First-principles data

SSe5W3, 2D sheet, ε_biax = +1% in plane; PBEsol (remark: doubtful); ionization potential: 5.16 eV
rhombohedral F3O4PSn3 (space group R3), uniaxially strained by +0.8% along [1-100]; PBE (remark: doubtful); hole mass (harmonic mean over directions): 4.045 m_e